Task: estimate the MS0 result for substitutional Se on the S site (next to 2 Cr, 1 Ga and 1 Ti) in orthorhombic GaCr2Ti2S8 (space group Imm2, orthorhombic) (substituted fraction x = 1/16).
Answer: N(E) within ~0.4 eV of E_F 0.086 states/eV per atom, electron spin polarization in an energy window around E_F 82.85 %, net μ_spin per cell 13.97 μ_B and largest local magnetic moment (spin contribution) 2.852 μ_B

Task: estimate the r²SCAN result for rhombohedral Cu3AgCo (space group R3m, rhombohedral).
Answer: N(E) within ~0.4 eV of E_F 0.414 states/eV per atom, electron spin polarization in an energy window around E_F -33.02 % and largest local magnetic moment (spin contribution) 2.010 μ_B